Computed values

RhSb3S8 [R-3m], sheet, 1 layer thick by mBEEF -> work function 5.46 eV
ordered Ba0.5Sr1.5MgSi2O7 [Cm] by rigid-ion Morse (force field) -> transverse speed of sound in a polycrystal 3.051 km/s, elastic Debye temperature 412.8 K
Cd6MgSe6Te [R3m], Te_i× defect, supercell size: 42 atoms, reference: pure elements by GGA-PBEsol -> defect formation energy 1.66 eV
FeMnYSi2 [I-4m2], (100)-oriented surface, 3.8-Å-thick slab by r2SCAN+SOC (remark: doubtful) -> work function 3.77 eV
ordered Hf0.5Zr0.5Zn2, (100) film, film thickness ca. 8 Å, Miller–Bravais indices {11-20} in the hexagonal parent, Hg substitution at the outermost Zn positions by optB88-vdW -> work function 4.17 eV
ZrSi2C3 [Pmm2], V_C× defect (site 4 of 4), supercell size: 48 atoms, reference: pure elements by HSE (remark: doubtful: it includes the strain energy of another functional's geometry) -> defect formation energy 3.63 eV
HfTiTe4 [Imma], (110) surface, 11.0 Å film by GGA-PBEsol -> density of states within about 0.2 eV of the Fermi level 0.268 states/eV per atom
WMo2Ru5 [Fmm2] by MS2 -> density of states within about 0.4 eV of the Fermi level 0.830 states/eV per atom